Q: What does PBEsol+D3 give for a carbon atom occupying a gallium lattice site (5-fold site) in Ga2GeO5 (Pnnm) (1 out of 8) (remark: doubtful)?
A: The net spin moment of the cell is 0.500 μB and the largest spin moment on one atom is 0.244 μB.

Q: What does HSE06 give for ordered Hf0.5Ti0.5V5 (C2/m)?
A: The formation energy is 0.10 eV per atom.

Task: estimate the TM result for MnCo3Ga4 (P4/mmm).
Answer: density of states within about 0.4 eV of the Fermi level 0.570 states/eV per atom, spin polarisation near the Fermi level 11.72 % and largest spin moment on one atom 2.415 μB

Task: estimate the HSE06 result for an isolated sheet of VCdI4.
Answer: ionization energy 6.31 eV

Task: estimate the HSE06 result for a neutral In-on-Ti antisite in Ti2In2N (R-3m) (35-atom cell, from the pure elements) (remark: doubtful: it includes the strain energy of another functional's geometry).
Answer: formation energy 3.34 eV

Q: What does PBEsol give for a neutral Li interstitial in MgZn4Se4Te (Cm) (30-atom cell, from the pure elements)?
A: The formation energy is 0.50 eV.

Q: What does GW (G0W0@r2SCAN) give for WMoSeTe3 (Pmm2)?
A: The theoretical widest gap near the Fermi level is 1.083 eV and the theoretical gap between filled and empty levels is 1.083 eV.

Task: estimate the HSE06 result for a mercury atom occupying a zinc lattice site (site 6 of 8) in ordered ZnS0.625Te0.375 (P3m1) (1 out of 32).
Answer: theoretical widest gap near the Fermi level 1.018 eV and theoretical gap between filled and empty levels 1.018 eV

Task: estimate the HSE06 result for a neutral tin monovacancy in LiSnAs (R-3m) (calculated in a cell of 24 atoms).
Answer: theoretical gap between filled and empty levels 0.000 eV

Task: estimate the HISS result for Ta4VGe3 (I4/mcm).
Answer: theoretical band gap 0.00 eV

Q: What does r2SCAN give for a (10-10)-oriented Pd6InBi2 surface (P-62m) (film thickness 19.5 Å)?
A: The surface energy is 0.97 J/m².

Q: What does PBEsol give for neutral antisite iron on the platinum sublattice (next to 6 Fe, 2 Ni and 4 Pt) in Fe5Pt6Ni (Cmmm) (calculated in a cell of 36 atoms)?
A: The density of states within about 0.4 eV of the Fermi level is 0.891 states/eV per atom, the spin polarisation near the Fermi level is -36.94 %, the net spin moment of the cell is 54.79 μB and the largest spin moment on one atom is 3.045 μB.